DFT-r2SCAN predicts that the (10-1) surface of Pt2PbO4 [No. 2] (outermost layer a half-occupied layer of Pb, subsurface O) has a mean surface energy of 1.21 J/m² and a mean tensile surface stress averaged over directions of 0.9 N/m.
DFT-r2SCAN gives the (100) surface of Ni3CoSi4 [No. 11] (outermost layer a half-occupied layer of Si, subsurface Si and CoNi and, on the other side, outermost layer a half-occupied layer of Si, subsurface 2 Ni) a mean surface energy of 2.49 J/m² and a mean tensile surface stress averaged over directions of 2.4 N/m.
DFT-r2SCAN gives the (001) surface of BiPd6La [No. 123] (outermost layer PdBi, subsurface 2 Pd and, on the other side, outermost layer 2 Pd, subsurface LaPd) a mean surface energy of 1.20 J/m² and a mean tensile surface stress averaged over directions of 1.5 N/m.
DFT-r2SCAN gives the (010) surface of Ni4NdSi [No. 65] (outermost layer Ni, subsurface 2 Ni and, on the other side, outermost layer NdSi, subsurface Ni) a mean surface energy of 1.85 J/m² and a mean tensile surface stress averaged over directions of 1.5 N/m.
r2SCAN+rVV10 predicts that the (110) surface of In4As3P [P-43m] (ending in In2AsP over In2As2 and, on the other side, ending in In2As2 over In2AsP) has a mean surface energy of 0.72 J/m² and a mean tensile surface stress averaged over directions of 0.5 N/m.
DFT-r2SCAN predicts that the (10-10) surface of ordered ScPt2Ga0.5Al0.5 [No. 164] (outermost layer a half-occupied layer of GaAl, subsurface ScPt2) has a mean surface energy of 1.67 J/m² and a mean tensile surface stress averaged over directions of 0.7 N/m.
DFT-r2SCAN predicts that the (10-11) surface of Rh3Ni2Sr [No. 191] (outermost layer SrRh2, subsurface Ni and, on the other side, outermost layer Ni, subsurface Rh) has a mean surface energy of 1.82 J/m² and a mean tensile surface stress averaged over directions of 1.4 N/m.
DFT-r2SCAN gives the (001) surface of Bi6Ti3RuO18 [P1] (ending in 2 O over 2 Bi and, on the other side, ending in 2 O over TiRu) a mean surface energy of 0.59 J/m² and a mean tensile surface stress averaged over directions of 0.5 N/m.
DFT-r2SCAN gives the (001) surface of Pd2SrAs2 [No. 139] (outermost layer Sr, subsurface As and, on the other side, outermost layer As, subsurface 2 Pd) a mean surface energy of 0.94 J/m² and a mean tensile surface stress averaged over directions of 0.6 N/m.
DFT-r2SCAN gives the (11-20) surface of CaY2ZrO6 [R3] (ending in O over 2 O and, on the other side, ending in O over O and O) a mean surface energy of 1.34 J/m², a filled surface states above valence top of 0.54 eV, an empty surface states below conduction bottom of 0.53 eV and a mean tensile surface stress averaged over directions of 1.3 N/m.
DFT-r2SCAN gives the (001) surface of SnFeOS [No. 129] (outermost layer Fe, subsurface 2 O and, on the other side, outermost layer Sn, subsurface S) a mean surface energy of 0.20 J/m² and a mean tensile surface stress averaged over directions of 0.5 N/m.
DFT-r2SCAN gives the (01-15) surface of LiNbO3-type zinc metatitanate [No. 161] (outermost layer O, subsurface Zn and, on the other side, outermost layer O, subsurface TiO) a mean surface energy of 1.20 J/m² and a mean tensile surface stress averaged over directions of 0.4 N/m.